When Ta2Rh (space group I4/mcm) is calculated with PBEsol, the lowest zone-centre optic mode frequency (negative when imaginary) is 92.23 cm-1.
We ran PW91 on AlGaB2N4 (space group Amm2) (-1% uniaxial strain along [001]) and found that its hole eff. mass (directional harmonic avg.) is 0.639 m_e.